Calculated properties

DFT (r2SCAN) run on NbRhPt14 in P4/mmm finished: E_coh (SOC) = 5.42 eV per atom
r²SCAN+rVV10 run on Nd5Sb3 in P63/mcm finished: shortest Nd–Sb bond length = 3.15 Å, shortest Nd–Nd distance = 3.24 Å
r²SCAN+rVV10 run on Pr3OsI3 in No. 11 finished: stiffness matrix element C11 = 43.3 GPa, stiffness matrix element C12 = 21.0 GPa, stiffness matrix element C13 = 11.4 GPa, stiffness matrix element C22 = 65.4 GPa, stiffness matrix element C23 = 11.3 GPa, stiffness matrix element C33 = 58.3 GPa
DFT (r2SCAN) run on NbFeRh2 in No. 123 finished: electric field gradient (EFG) Vzz at rhodium nuclei = -4.87 ×10²¹ V/m², Rh-site field-gradient asymmetry parameter = 0.96
DFT (r2SCAN) run on Cu2ZnGa in Fm-3m finished: reflectance at a wavelength of 450 nm = 66 %, reflectance at a wavelength of 550 nm = 65 %, reflectance at a wavelength of 633 nm = 62 %, reflectance at a wavelength of 650 nm = 61 %
r²SCAN shifted to the HSE06 gap run on BaBiTaO6 in P-31c finished: long-wavelength refractive index = 2.02, high-frequency dielectric constant = 4.09, real refractive index (589 nm) = 2.11, static electronic birefringence = 0.177, birefringence at 589 nm = 0.224, V-number = 15
DFT (r2SCAN) run on SrLa5Mg6 in No. 71 finished: La 5d orbital occupancy per atom = 2.8, occupied La 5d band center relative to the Fermi level = -1.06 eV, La 4f orbital occupancy per atom = 0.1, occupied La 4f band center relative to the Fermi level = -0.59 eV
DFT (r2SCAN) run on Mg2In6Ga in No. 12 finished: average Bader volume of Mg = 8.3 Å^3, average Bader volume of In = 28.4 Å^3, average Bader volume of Ga = 26.2 Å^3
r²SCAN+rVV10 shifted to the HSE06 gap run on C4H8Cl2NpO3 in No. 15 finished: refractive index at 589 nm normal to the bc plane = 1.74, nb(589 nm) = 1.79, c-axis refractive index at 589 nm = 1.81
DFT (r2SCAN) run on Sr2Ca3Pt4 in No. 14 finished: Sr 4d partial density of states at the Fermi level per eV per Sr atom = 0.35, Ca 3d partial density of states at the Fermi level per eV per Ca atom = 0.26, Pt 5d partial density of states at the Fermi level per eV per Pt atom = 0.098
r²SCAN+rVV10 run on ScUBr6 in C2/m finished: electron effective mass along an axis tilted 2 degrees from [101] = 0.97 m₀, electron effective mass along the b axis = 2.9 m₀, electron effective mass along an axis tilted 2 degrees from [10−1] = 11 m₀
r²SCAN+U run on Ba2AgNi3F12 in No. 12 finished: site-projected magnetic moment of Ag = -0.55 μ_B